Calculated properties

We ran rev-vdW-DF2//r²SCAN+rVV10 on the etch step (*O)SiF2(CH3) + HF(g) + NH3(g) → *OH + NH3(g) + SiF3(CH3)(g) (HF breaking the last Si-O back bond, with NH3 as the proton's relay) on α-cristobalite SiO$_2$(101) slab terminated by 4.9 single Si–OH groups per nm² of surface (1.63 nm² surface cell) (remark: r2SCAN+rVV10 missed its lab check on barriers; a barrierless path may exist; a higher saddle may lie on the way; a proton is already shared or passed in the adsorbed state; the saddle covers only a later part of the step) and found that its ΔE‡ relative to the adsorbed reactants is 0.74 eV and its overall activation energy (maximum energy rise from any state to any later state, desorption included) is 1.73 eV.